Compound & System & Theory & Remark & Result \\
\hline
HCOOH adsorbed on amorphous SiO2 with 4.1 F per nm² & coverage 0.69 per nm², intact & r²SCAN+rVV10 & one small patch, and a learned potential made the glass; the surface is metastable, as it has a lower form & shortest H···O hydrogen-bond distance in O-H···O, adsorbate as donor 2.02 angstrom; largest change in C–O bond distance upon adsorption -0.013 angstrom; largest change in O–H bond distance upon adsorption 0.008 angstrom; largest change in C–H bond distance upon adsorption 0.000 angstrom \\
SiMe3Cl adsorbed on hydroxylated α-Al2O3(0001), with 15.3 bridging OH per nm² & coverage 0.73 per nm², intact & r²SCAN+rVV10 & - & O-H(surf)···Cl hydrogen bond length (shortest, H···Cl) 2.46 angstrom; largest change in Si–Cl bond distance upon adsorption 0.021 angstrom \\